DFT results

When the reaction EtCpH* → (EtCp)* + H* on Si-terminated IrSi(011) (axes b < a < c) (EtCpH: 1-ethylcyclopentadiene) is calculated with rev-vdW-DF2 (remark: this method missed its lab check), the activation energy from the adsorbed reactant is 0.74 eV and the saddle-point energy with respect to the gaseous reactant is -1.25 eV. When tantalum in an interstitial position (Ta$_{\mathrm{i}}$) in B-niobium pentoxide (space group C2/c, No. 15) is calculated with DD-RSH-CAM (remark: not converged with the cell's size; a lower state may be missing; spin-orbit coupling matters here, and is left out; less sure for a partly filled d or f shell; a charge may not be stable; the guest may have taken a host atom's site; this method missed its lab check), the (2+/+) CTL above the VBM is 4.20 eV and the (2+/+) CTL below the CBM is 0.77 eV. We ran scalar-relativistic r2SCAN on an isolated pair of neutral Sc and Ba atoms (lowest electronic state found, spin-unrestricted) and found that its expectation value of the S² operator with the atoms 1.2 Å apart is 8.76, its expectation value of the S² operator with the atoms 1.3 Å apart is 8.76, its expectation value of the S² operator with the atoms 1.4 Å apart is 8.76, its expectation value of the S² operator with the atoms 1.5 Å apart is 3.76, its expectation value of the S² operator with the atoms 1.6 Å apart is 3.76 and its expectation value of the S² operator with the atoms 1.8 Å apart is 3.76. When a Zn atom (bonded to 4 O; 3.42 Å from the defect) at an O vacancy holding one H (charge +1; as H on metal; the missing O was bonded to 2 In and 1 Zn; nearest metals In at 2.1 Å, In at 2.1 Å, Zn at 2.3 Å, Ga at 2.9 Å and Zn at 3.1 Å) in amorphous InGaZnO4 is calculated with DFT (r2SCAN) (remark: not checked against measurements; a learned potential made the glass; the structure isn't a minimum in HSE06; without the cell's charged background, about 0.2 eV higher per unit of positive charge; with the core hole its sign may differ), the initial-state Zn 1s binding energy relative to the average for zinc in the defect-free film is 0.00 eV and the initial-state zinc 1s core-electron binding energy minus that of the same atom without the defect is -0.03 eV. We ran BEEF-vdW on rescaled rev-vdW-DF2 geometries on the δ-Ni$_{2}$Si(100) slab in which one Ni atom 3.8 Å below the Ni-terminated surface is replaced by Ge (Ge relaxes to an off-site position, axes chosen so that b < a < c) (remark: the same calculation in rev-vdW-DF2 missed its lab check on pure metals; the clean slab may be magnetic; a host atom moved far off its site) and found that its reaction energy for substituting Ge for Ni, consuming solid Ge and forming ferromagnetic solid Ni is 1.67 eV. We ran transition-state theory on r2SCAN+rVV10 on the reaction O-H* + MoCl5 → O-MoCl4* + HCl at a full inhibitor layer of (dimethylamino)trimethylsilane (bound by SiMe3(NMe2) + H* → SiC3H9* + C2H7N; 2.8 per nm²), less one molecule per cell, on amorphous SiO2 with 4.1 OH per nm² (1.45 nm² cell, gas at 10 Pa) (remark: not checked against measurements; one patch of a glass that a learned potential made; the slab has a lower form; with estimated vibrations) and found that its activation energy for reaction out of the adsorbed state from the Arrhenius equation at 400 °C is 0.70 eV, its log10(ν / s⁻¹) of the reaction out of the adsorbed state at 400 °C is 12.1, its log10 of the rate constant from the adsorbed state in s⁻¹ at 400 °C is 6.8 and its log10 of the reactive sticking probability at 400 °C is -5.9. We ran RPBE//rev-vdW-DF2 on the reaction AlH(CH3)Br* → AlHBr* + CH3* on Al-terminated Al3Ta(110) (remark: the top lies below the separated reactants or products) and found that its activation energy from the adsorbed reactant is 0.54 eV and its saddle-point energy with respect to the gaseous reactant is -0.82 eV. When a shorted capacitor of wurtzite AlN (0001) between Ir(111) electrodes (8 cation planes thick, fcc Ir strained to fit the film, abrupt single-domain model) is calculated with RPBE on r2SCAN+rVV10 geometries (remark: not checked against measurements), the out-of-plane E-field in the film (negative if depolarizing) is 1.2 MV/cm.